First-principles data

Hf3CuO in No. 63 by r²SCAN -> Re εr at 633 nm wavelength 3.0, imaginary part of the dielectric constant at a wavelength of 633 nm 19
Hf3Co2Ir in No. 123 by r²SCAN -> Re εr at 633 nm wavelength 6.8, imaginary part of the dielectric constant at a wavelength of 633 nm 14
LaCu6Ge2 in No. 123 by r²SCAN -> Re εr at 633 nm wavelength -7.3, imaginary part of the dielectric constant at a wavelength of 633 nm 18
Y4Ru3Zn in No. 123 by r²SCAN -> Re εr at 633 nm wavelength -2.3, imaginary part of the dielectric constant at a wavelength of 633 nm 17
La2Cu4Zn3Al in No. 115 by r²SCAN -> Re εr at 633 nm wavelength -12, imaginary part of the dielectric constant at a wavelength of 633 nm 13
Sr2C2At in No. 15 by r²SCAN+rVV10 -> Re εr at 633 nm wavelength 3.2, imaginary part of the dielectric constant at a wavelength of 633 nm 2.7
NiRhIr2 in No. 119 by r²SCAN -> Re εr at 633 nm wavelength -25, imaginary part of the dielectric constant at a wavelength of 633 nm 43
Sr6Ag16N in Im-3m by r²SCAN -> Re εr at 633 nm wavelength -11, imaginary part of the dielectric constant at a wavelength of 633 nm 11